Simulation summary

Task: estimate the r2SCAN result for orthorhombic La<sub>2</sub>YRh (#62).
Answer: on-site magnetic moment m_La 0.05 Bohr magnetons and on-site magnetic moment m_Y 0.06 Bohr magnetons

Q: What does r2SCAN+rVV10 give for monoclinic K<sub>2</sub>PaCl<sub>6</sub> (#12)?
A: The on-site magnetic moment m_Pa is 0.92 Bohr magnetons.

Q: What does r2SCAN give for tetragonal Hf<sub>4</sub>VIr<sub>3</sub> (#139)?
A: The on-site magnetic moment m_Hf is -0.06 Bohr magnetons and the on-site magnetic moment m_V is 1.25 Bohr magnetons.

Task: estimate the r2SCAN+U result for Na4MnSbO6 (P1).
Answer: on-site magnetic moment m_Mn 3.42 Bohr magnetons

Q: What does r2SCAN give for tetragonal ordered NiRh<sub>2</sub>Ga<sub>0.5</sub>Al<sub>0.5</sub> (#123)?
A: The on-site magnetic moment m_Rh is 0.55 Bohr magnetons and the on-site magnetic moment m_Al is -0.03 Bohr magnetons.

Task: estimate the r2SCAN+rVV10 result for monoclinic Sr<sub>8</sub>RhAg<sub>2</sub> (#12).
Answer: on-site magnetic moment m_Rh 0.04 Bohr magnetons

Q: What does r2SCAN give for triclinic KEu(SO<sub>4</sub>)F (#2)?
A: The on-site magnetic moment m_Eu is 6.71 Bohr magnetons.

Task: estimate the r2SCAN result for tetragonal CoRh<sub>3</sub>Zn<sub>2</sub> (#123).
Answer: on-site magnetic moment m_Co 2.47 Bohr magnetons

Q: What does r2SCAN give for monoclinic Na<sub>2</sub>CeYS<sub>4</sub> (#10)?
A: The on-site magnetic moment m_Ce is 0.99 Bohr magnetons.

Q: What does r2SCAN give for monoclinic Zn<sub>4</sub>CrSe<sub>5</sub> (#8)?
A: The on-site magnetic moment m_Cr is 3.47 Bohr magnetons.

Q: What does r2SCAN give for orthorhombic FePt<sub>2</sub> (#63)?
A: The on-site magnetic moment m_Fe is 3.38 Bohr magnetons.

Task: estimate the r2SCAN+rVV10 result for monoclinic C<sub>28</sub>H<sub>20</sub>CoN<sub>8</sub>O<sub>12</sub> (#5).
Answer: on-site magnetic moment m_Co 2.53 Bohr magnetons

Task: estimate the r2SCAN result for monoclinic CuCrHfS<sub>4</sub> (#11).
Answer: on-site magnetic moment m_Cu -0.04 Bohr magnetons and on-site magnetic moment m_Cr 2.77 Bohr magnetons

Q: What does r2SCAN give for monoclinic Np(SO<sub>4</sub>)<sub>2</sub> (#12)?
A: The on-site magnetic moment m_Np is 2.70 Bohr magnetons.

Task: estimate the r2SCAN+U result for cubic YCu<sub>3</sub>Pt<sub>4</sub>O<sub>12</sub> (#204).
Answer: on-site magnetic moment m_Cu 0.58 Bohr magnetons, on-site magnetic moment m_Pt -0.05 Bohr magnetons and on-site magnetic moment m_O 0.06 Bohr magnetons

Task: estimate the r2SCAN+rVV10 result for orthorhombic NiMnSnTe<sub>3</sub> (#63).
Answer: on-site magnetic moment m_Mn 3.92 Bohr magnetons